[r2SCAN+rVV10] OH-terminated amorphous SiO2 (4.1 OH nm⁻²), reaction C5H9O2* + H2O → tBuCOOH + OH* at a full inhibitor layer of pivalic acid (bound by tBuCOOH + OH* → C5H9O2* + H2O; 2.8 per nm²), 1.45 nm² cell (remark: one patch of a glass that a learned potential made; the slab has a lower form): d_O-Si (new bond, product state) = 1.62 Å